HSE06 predicts that NbIrGe (space group P-6m2, No. 187) has a D(E) averaged from about 0.2 eV below to about 0.2 eV above E<sub>F</sub> of 0.212 states/eV per atom, an avg. Fermi velocity v<sub>F</sub> of 5.411 10⁵ m/s, a Hill shear modulus of 109.3 GPa, a Hill-averaged Young's modulus of 286.5 GPa, an elastic stiffness constant C<sub>11</sub> of 439.8 GPa and an elastic stiffness constant C<sub>12</sub> of 263.9 GPa.
LDA gives CrB-type scandium monosilicide a D(E) averaged from about 0.2 eV below to about 0.2 eV above E<sub>F</sub> of 0.521 states/eV per atom and an avg. Fermi velocity v<sub>F</sub> of 4.179 10⁵ m/s.
HSE06 gives PdAlSb (space group F-43m, No. 216) (lattice parameters set to NiAlSb values) a D(E) averaged from about 0.2 eV below to about 0.2 eV above E<sub>F</sub> of 0.181 states/eV per atom and an avg. Fermi velocity v<sub>F</sub> of 8.624 10⁵ m/s.
AM05 gives ordered Mn<sub>3</sub>In<sub>0.5</sub>Ga<sub>0.5</sub>C (space group Fm-3m, No. 225) a D(E) averaged from about 0.2 eV below to about 0.2 eV above E<sub>F</sub> of 1.147 states/eV per atom, a near-E<sub>F</sub> spin polarization of -11.37 % and a largest local magnetic moment (spin contribution) of 2.638 Bohr magnetons.
HSE06 predicts that MgPt<sub>2</sub>Ni (space group Cmmm, No. 65) (+4.5% [010]/[100] shear strain) has a D(E) averaged from about 0.2 eV below to about 0.2 eV above E<sub>F</sub> of 0.252 states/eV per atom, a near-E<sub>F</sub> spin polarization of -24.02 % and a largest local magnetic moment (spin contribution) of 1.476 Bohr magnetons.
r²SCAN+SOC gives ordered Ba<sub>0.5</sub>Ca<sub>0.5</sub>SbN (space group P-4m2, No. 115) (remark: doubtful) a D(E) averaged from about 0.2 eV below to about 0.2 eV above E<sub>F</sub> of 0.389 states/eV per atom.
LDA predicts that ZrCoZn (space group Cmcm, No. 63) (+1.6% [001] uniaxial strain) has a D(E) averaged from about 0.2 eV below to about 0.2 eV above E<sub>F</sub> of 0.591 states/eV per atom, a strain-induced change in total energy of 1.788 meV atom⁻¹ and a uniaxial tensile stress (negative in compression) of 2.492 GPa.
r2SCAN predicts that SrCaN4 (space group C2) (+2% uniaxial strain along [010]) has a D(E) averaged from about 0.2 eV below to about 0.2 eV above E<sub>F</sub> of 0.442 states/eV per atom, a strain-induced change in total energy of 1.171 meV atom⁻¹ and a uniaxial tensile stress (negative in compression) of 1.257 GPa.